{"compound": "bare TiN(100) versus amorphous Si3N4 with 4.3 NH2 and 4.3 NH per nm²", "system": "initial uptake of bis(ethylcyclopentadienyl)ruthenium after the inhibitor chlorotrimethylsilane (100 Pa; a layer with a one-molecule gap in each cell wherever it stays), precursor at 10 Pa", "method": "transition-state theory on rev-vdW-DF2//r²SCAN+rVV10 (no better than guessing on published processes)", "remark": "this method missed its lab check on sticking probabilities; first steps on ideal surfaces, not a film's selectivity; one patch of a glass that a learned potential made; the limits are for a further step that takes 1 s or no time; the slab has a lower form; this approach missed its lab check on selectivity", "lower limit of log10 of the uptake rate on TiN(100) over that on Si3N4 (150 °C)": 14.8, "lower limit of log10 of the uptake rate on TiN(100) over that on Si3N4 (250 °C)": 12.1, "lower limit of log10 of the uptake rate on TiN(100) over that on Si3N4 (350 °C)": 10.2, "upper limit of log10 of the uptake rate on TiN(100) over that on Si3N4 (150 °C)": 18.7, "upper limit of log10 of the uptake rate on TiN(100) over that on Si3N4 (250 °C)": 15.2, "upper limit of log10 of the uptake rate on TiN(100) over that on Si3N4 (350 °C)": 12.9}